Simulation summary

At the DFT-PBEsol level, CdMoN$_{2}$ (P6$_{3}$mc, no. 186) (on the lattice of ZnMoN2) (remark: without LO-TO splitting) shows a maximum zone-center phonon frequency (no LO-TO splitting) of 984 1/cm.